Simulation summary

Calculations on Al_In (site 3 of 3) in NiIn₆ intermetallic (P4/mmm, no. 123) (1/24 substitution) with DFT (PBEsol) (remark: doubtful: the cells may differ in a second way, such as a distortion that only some of them made, so their differences needn't come from the stated change) yield an energy of substitution of 0.00 eV.
With r²SCAN+rVV10, we obtain for Cr_Si in Ag₂O₄SiZn (Pc, no. 7) (1/4 substitution) an energy of substitution of 3.30 eV.
Calculations on Zr substituting for Ti (next to 8 Al, 1 Ta and 3 Ti) in Ti5TaAl6 (Cmmm) (1 in 15) with DFT (PBEsol) yield an energy of substitution of 0.09 eV.
Calculations on Al_B in platinum boride Pt₃B (P222₁, no. 17) (1/8 substitution) with hybrid DFT (HSE06) (remark: doubtful: it includes the strain energy of another functional's geometry) yield an energy of substitution of -0.02 eV.
Calculations on B_C in yttrium aluminum carbide Y₃AlC (Pm3̄m, no. 221) (1/8 substitution) with MACE-MPA-0 (machine-learned potential) yield an energy of substitution of 1.59 eV.
With r²SCAN+D3(BJ), we obtain for Ca_Lu in fergusonite lutetium niobate (C2/c, no. 15) (1/4 substitution) an energy of substitution of 4.26 eV.
Calculations on S_O (next to 2 Al and 1 Pt) in platinum aluminum oxide PtAlO₄ (I4₁md, no. 109) (1/16 substitution) with DFT (r2SCAN) yield an energy of substitution of 3.32 eV.
With r²SCAN+rVV10, we obtain for Sn_In (site 4 of 6) in indium aluminum antimonide In₆AlSb₇ (Cm, no. 8) (1/18 substitution) (remark: doubtful) an energy of substitution of 1.03 eV.
Calculations on Mo substituting for W (site 1 of 2) in Mg3WO6 (R-3) (1 in 4) with hybrid DFT (HSE06) (remark: doubtful: it includes the strain energy of another functional's geometry) yield an energy of substitution of 1.15 eV.
Calculations on Hf_Nb (site 3 of 3) in Nb₅V intermetallic (C2/m, no. 12) (1/20 substitution) with DFT (r2SCAN) (remark: doubtful: it includes the strain energy of another functional's geometry) yield an energy of substitution of 0.33 eV.
Calculations on P_Te (site 5 of 5) in Se₃Te₅Zn₈ (P3m1, no. 156) (1/15 substitution) with r²SCAN+rVV10 (remark: doubtful: it includes the strain energy of another functional's geometry) yield an energy of substitution of 1.05 eV.
Calculations on Li substituting for Mg in MgPd3O6 (Cmmm) (1 in 4) with r²SCAN+D3(BJ)-ATM yield an energy of substitution of 3.14 eV.
Calculations on Bi_Ge in tin platinum germanide SnPtGe (F4̄3m, no. 216) (1/8 substitution) with DFT (r2SCAN) yield an energy of substitution of 0.74 eV.
With DFT (r2SCAN), we obtain for Au_Sn in Ta₃Sn intermetallic (Pm3̄n, no. 223) (1/8 substitution) an energy of substitution of 0.42 eV.
Calculations on a vanadium atom occupying a silicon lattice site in tantalum disilicide (P3₁12, no. 151) (1/18 substitution) with vdW-DF-cx (remark: doubtful: it includes the strain energy of another functional's geometry) yield an energy of substitution of 1.43 eV.
Calculations on Ta_Zn in chalcopyrite-type zinc tin antimonide (1/8 substitution) with DFT (r2SCAN) yield an energy of substitution of 2.66 eV.